Calculated properties

crystal & symmetry & functional & magnetic moment [Bohr magnetons per atom] \\
\hline
Re8BC & P-6m2, #187 & r2SCAN meta-GGA & 0.00 \\
Sb2TeS2 & Pm, #6 & r²SCAN+rVV10 & 0.00 \\
InZnCdOF5 & Pna2_1, #33 & r²SCAN+rVV10 & 0.00 \\
Al6SiTe3O20 & Cmmm, #65 & r2SCAN meta-GGA & 0.00 \\
SnCd2Te3 & R3m, #160 & r2SCAN meta-GGA & 0.00 \\
Sn2O9P2 & Pnma, #62 & r2SCAN meta-GGA & 0.00 \\
SnInPt6 & P4/mmm, #123 & DFT (PBEsol) & 0.00 \\
Sr2Al3 & Fdd2 & r2SCAN meta-GGA & 0.00 \\